| compound | case | functional | remark | quadrupole coupling C_Q of ¹⁷O [MHz] |
|---|---|---|---|---|
| amorphous InGaZnO<sub>4</sub> | O atom (bonded to 2 In and 2 Zn; 3.98 Å from the defect) at an O vacancy (charge +2; the missing O was bonded to 2 In and 2 Zn; nearest metals Zn at 2.2 Å, In at 2.4 Å, In at 2.4 Å, Ga at 3.0 Å and Zn at 3.5 Å) | HSE06 on r²SCAN geometries | such values missed their lab check; a learned potential made the glass; includes a lasting rearrangement of the glass | -2.41 |